{"formula": "V_W–Vac_S defect complex in free-standing monolayer 2H-WS2", "xc": "r²SCAN+rVV10", "remark": "not checked against measurements", "formation energy when neutral (from bcc V, bcc W and α-S) [eV]": 2.93}